wurtzite AlN (P63mc), Cr on Al's site, charge +2, spin 1/2, about Cs symmetry, nucleus: Al with 4 N at 1.86 to 1.99 Å, 3.11 Å from the atom with the most spin, mean of 4 alike / PBEsol on HSE06 geometries (remark: the isotropic part lacks core polarization) / isotropic component of the aluminum-27 hyperfine interaction: 15.3 MHz / b(²⁷Al) = (A∥ − A_iso)/2: 1.56 MHz
alpha-Al2O3 (R-3c), Ge on Al's site next to interstitial O, charge 0, spin 1/2, about C1 symmetry, nucleus: Al with 6 O at 1.82 to 2.13 Å, 1.85 Å from the atom with the most spin / DD-PBE0 on HSE06 geometries (remark: this charge is never the stable one; the isotropic part lacks core polarization) / isotropic component of the aluminum-27 hyperfine interaction: -14.7 MHz / b(²⁷Al) = (A∥ − A_iso)/2: 0.81 MHz